When Li4TiIrO6 in C2, monoclinic is calculated with r2SCAN meta-GGA, the field gradient Vzz (Ir) is -24.4 ×10²¹ V/m² and the field gradient's asymmetry (Ir) is 0.18.
We ran r2SCAN meta-GGA on VFePd14 in P4/mmm, tetragonal and found that its nearest neighbours (Fe–Pd) is 2.70 Å, its nearest neighbours (Pd–Pd) is 2.70 Å and its nearest neighbours (V–Pd) is 2.70 Å.
We ran r2SCAN meta-GGA on Cr6Rh5Pt in Immm, orthorhombic and found that its field gradient Vzz (Pt) is 4.27 ×10²¹ V/m² and its field gradient's asymmetry (Pt) is 0.20.
When La6MnBi2 in P-62m is calculated with r2SCAN + SOC, the magnetic anisotropy constant is 0.24 MJ/m³ and the magnetic anisotropy energy is 0.45 meV per magnetic atom.